| Formula | Space group | Theory | Result | measured |
|---|---|---|---|---|
| FeCo2Pd | P-6m2 | GGA-PBEsol | magnetic moment 1.54 μ_B/atom | - |
| molybdenum diboride (MoB2) | P63/mmc | GGA-PBE | E_form -0.45 eV/atom | MoB2 (phase not stated): formation enthalpy -23 kcal/mol (298 K) |